DFT results

A freestanding sheet of CdI2 (cadmium iodide) (+1.5% equibiaxial in-plane strain) was studied in WC, where its conduction band minimum below the vacuum level equals 3.78 eV.